With PBEsol, we obtain for vacancies created by randomly removing Os atoms in intermetallic Os₂Al₃ in I4/mmm, #139 (6.0 defects per 100 lattice sites, i.e. 15% of the Os sublattice) a shortest distance from Os to the nearest Os of 2.76 Å, a shortest distance from Os to the nearest Al of 2.43 Å and a shortest distance from Al to the nearest Al of 2.52 Å.